{"compound": "tantalum tungsten molybdenum phosphide TaWMoP₃", "space_group": "P3m1", "system": "(112̄0) face, 8.1 Å film", "method": "r²SCAN", "electron work function [eV]": 4.5}
{"compound": "alpha-Hg₂MoO₄", "space_group": "C2/c", "system": "isolated sheet, 1 layer", "method": "r2SCAN+rVV10", "⟨dNN⟩ [Å]": 1.904, "geometric thickness (center to center of the outermost atoms) [Å]": 4.535, "lattice parameter a [Å]": 4.876, "unit-cell parameter b [Å]": 8.012}